crystal & symmetry & system & theory & result \\
\hline
Hf₃AuN & Pm3̄m & (110) plane strained biaxially by +1% & GGA-PBEsol & average volume per atom 17 Å³ per atom \\
BaLuCuAlO5 & P4mm & - & MACE-MPA-0 (machine-learned potential) & Hill shear modulus 61.92 GPa; isotropic Young's modulus in the Voigt–Reuss–Hill (VRH) scheme 155.8 GPa; elastic stiffness constant C11 260.1 GPa; elastic stiffness constant C12 143.3 GPa; elastic stiffness constant C13 51.90 GPa; elastic stiffness constant C33 103.0 GPa \\